Computed values

With hybrid DFT (HSE06), we obtain for C on O's site next to Fe on Ga's site in β-Ga2O3 [C2/m] (charge +1, spin 2, on the Ga site with 6 O at a mean 2.00 Å and the O site with 3 Ga at a mean 1.87 Å, about Cs symmetry, nucleus: Ga with 4 O at 1.83 to 1.86 Å, 3.35 Å from the atom with the most spin, mean of 2 alike) (remark: may be spin-contaminated) a quadrupole coupling eQVzz/h of ⁶⁹Ga of 16.9 MHz, a field-gradient asymmetry η of 0.43, a net spin on the atom (in its Voronoi cell) of 0.006 electrons, a net s spin on the atom (in its PAW sphere) of 0.002 electrons, a net p spin on the atom (in its PAW sphere) of 0.003 electrons and a net d spin on the atom (in its PAW sphere) of 0.002 electrons.

Calculations on Al on Ga's site next to B on Ga's site in wurtzite GaN [P63mc] (charge +1, spin 1/2, about Cs symmetry, nucleus: Ga with 4 N at 1.93 to 1.95 Å, 1.94 Å from the atom with the most spin, mean of 2 alike) with r²SCAN on HSE06 geometries yield a quadrupole coupling eQVzz/h of ⁶⁹Ga of 12.2 MHz and a net spin on the atom (in its Voronoi cell) of -0.007 electrons.

Calculations on Ga on the Al site neighboring La on the Al site in corundum (Al₂O₃) (charge +1, spin 1/2, about C1 symmetry, nucleus: Ga with 5 O at 1.82 to 2.12 Å, part of the defect, 2.36 Å from the atom with the most spin) with hybrid DFT (HSE06) yield a quadrupole coupling eQVzz/h of ⁶⁹Ga of 27.7 MHz, a field-gradient asymmetry η of 0.79, a net spin on the atom (in its Voronoi cell) of -0.006 electrons, a net s spin on the atom (in its PAW sphere) of -0.003 electrons, a net p spin on the atom (in its PAW sphere) of -0.007 electrons and a net d spin on the atom (in its PAW sphere) of 0.001 electrons.